With optB88-vdW//rev-vdW-DF2, we obtain for the reaction Mo(PhEt)2(g) → Mo(s) + 2 cyclo[C(CHCH2)CHCHCHCHCH](g) + 2 H2(g) (PhEt: ethylbenzene) (remark: this method missed its lab check, putting depositions too far uphill) an electronic reaction energy of 1.30 eV, a reaction free energy with each gas at 1 bar (200 °C) of -1.40 eV, a reaction free energy with each gas at 1 bar (300 °C) of -1.87 eV and a reaction free energy with each gas at 1 bar (400 °C) of -2.35 eV. With r²SCAN, we obtain for polar orthorhombic (Pca21) Hf0.5Zr0.5O2 with Ge on 6.25% of the cation sites ((001) film at -1% biaxial strain, one quasi-random Hf15Zr15Ge2O64 cell, uniform polarization reversal with oxygen crossing the cation planes, through Pbcm) (remark: the same calculation in r2SCAN+rVV10 missed its lab check; real films switch at far lower fields) an intrinsic coercive field from the path's steepest slope (forward) of 18.1 MV/cm and an intrinsic coercive field from the path's steepest slope (backward) of 18.5 MV/cm. Calculations on Hf at the Al position (HfAl) in CuAu-I GaAlAs2 (an ordered alloy) with r²SCAN yield a unpaired electrons (charge +1) of 0.0, a unpaired electrons (charge 0) of 1 and a local moment on the Hf atom (charge 0, in its PAW sphere) of 0.43 μB. With r²SCAN, we obtain for an O atom (bonded to 3 In; 2.75 Å from the defect) at an O vacancy holding two H (charge 0; as two H on metals; the missing O was bonded to 3 In and 1 Ga; nearest metals Ga at 1.9 Å, In at 2.3 Å, In at 2.6 Å, In at 2.6 Å and Ga at 3.3 Å) in amorphous phase of In-Ga-Zn-O with 2:1:2 cation stoichiometry (remark: such values missed their lab check; a learned potential made the glass) a quadrupole coupling C_Q of ¹⁷O of 5.73 MHz and a field-gradient asymmetry η of 0.82. With r²SCAN, we obtain for a Zn atom (bonded to 4 O; 2.71 Å from the defect) at an O vacancy holding two H (charge +2; as one H on metal and a hydroxyl; the missing O was bonded to 3 In and 1 Zn; nearest metals In at 2.1 Å, In at 2.1 Å, In at 2.6 Å, Zn at 2.7 Å and In at 3.6 Å) in amorphous In-Ga-Zn oxide (In:Ga:Zn = 5:1:3) (remark: not checked against measurements; a learned potential made the glass; includes a lasting rearrangement of the glass; without the cell's charged background, about 0.2 eV higher per unit of positive charge; with the core hole its sign may differ) an initial-state Zn 1s binding-energy shift (relative to its element's mean in the defect-free film) of 0.08 eV and an initial-state Zn 1s binding-energy shift (relative to the same atom without the defect) of 0.15 eV. With r2SCAN+rVV10, we obtain for an unsupported (111) nanosheet comprising 5 cationic layers of m-Hf0.5Zr0.5O2 (P21/c) (Hf and Zr in alternate planes, with 3 H2O taken up on each face per 49 Å² cell) (remark: not checked against measurements; sensitive to the arrangement of H) a mean bond length of OH bound to 2 cations (at the face with the higher vacuum level) of 2.14 Å, a mean Bader charge of OH bound to 2 cations (at the face with the higher vacuum level) of -0.68 e, a mean bond length of H2O bound to 1 cation (at the face with the higher vacuum level) of 2.35 Å and a mean Bader charge of H2O bound to 1 cation (at the face with the higher vacuum level) of 0.02 e. With HSE, we obtain for a Si dangling bond (backed by two Si and one O) near the interface of SiO2 on Si(001) (model 3) (0.7 Å into the Si from interface 2, total charge +1, reaction: Si-H + H on an anion → bare Si + H2) (remark: one path at one site in one model; the H2 is bound to the site; this method missed its lab check) a forward barrier of 0.21 eV, a reverse barrier of 0.06 eV and a reaction energy (final less initial state) of 0.15 eV. Calculations on Nb on Al's site in alpha-Al2O3 [R-3c] (in its lowest form at each charge) with HSE (remark: not checked against measurements) yield a transition level above valence band (+1/0) of 4.74 eV, a pressure coefficient of the transition level's height above the valence band (+1/0) of 8 meV/GPa and a pressure coefficient of the transition level's depth below the conduction band (+1/0) of 43 meV/GPa. With HSE06//r2SCAN+rVV10, we obtain for α-cristobalite SiO2(101) with a single-silanol density of 4.9 × 10^14 cm⁻² (1.63 nm² cell) a highest occupied level of the slab (relative to vacuum) of -9.16 eV and a lowest unoccupied level of the slab (relative to vacuum) of -1.40 eV. With PBE0-D3(BJ) on r2SCAN+rVV10 geometries, we obtain for the reaction Ti-O + H2O → Ti-OH + H-O of one molecule with one Ti-O bond in amorphous SrTiO3 (at one 1.83 Å bond picked as typical, with the attacked Ti bonded to 5 O, and the leaving O to 2 Ti and 2 Sr at angles of 90°, 94° and 129° to the bond) (remark: the same calculation in r2SCAN+rVV10 missed its lab check on reaction energies; a learned potential made the glass; other bonds change too; the search is unsure in glasses with a metal; the attacked bond doesn't fully break) a reaction energy (from the free gas and the empty glass, negative if favourable) of -0.15 eV. With HSE, we obtain for Be at the Si position (BeSi) in zinc-blende SiC (remark: a further charge may be stable) a highest stable charge of 0.00 e and a lowest stable charge of -2 e. Experimentally, Ge (Fd-3m) has a defect level above the valence band of 0.25 eV (for Co, double acceptor, first ionization level) and a defect level below the conduction band of 0.3 eV (for Co, double acceptor, A2- state). With HSE, we obtain for Co on Ge's site in diamond-cubic Ge [Fd-3m] (net spin 2 μB at charge -1 and 3 μB at charge -2) (remark: this level is far from its measurements) a transition level above valence band (-1/-2) of 0.30 eV and a transition level below conduction band (-1/-2) of 0.49 eV.